Computed values

We ran DFT-r2SCAN on Nb substituting for Al in wurtzite AlN in P63mc (1 in 24) (remark: doubtful: differences from other cells or methods may come from unequal k-meshes, smearings or other settings) and found that its maximum local spin moment is 0.975 μ_B.